First-principles data

## monoclinic Br1 F1 Fr3 H1 (C2/m)
HSE results
remark: doubtful
hole eff. mass (directional harmonic avg.): 7.315 mₑ

## Sn5Te7 (P-3m1), Sb substituting for Sn (site 3 of 3), 20% Sb
LDA (VWN) results
D(E) averaged from about 0.4 eV below to about 0.4 eV above EF: 0.534 states/eV per atom

## monoclinic Ag1 Mo5(110) surface (C2/m), 7.7 Å thin film
r2SCAN+SOC results
E_surf: 2.7 J m-2

## Ni3C (R-3c), Ir substituting for Ni, 1 in 24
AM05 results
remark: doubtful: it includes the strain energy of another functional's geometry
substitution energy: 0.6 eV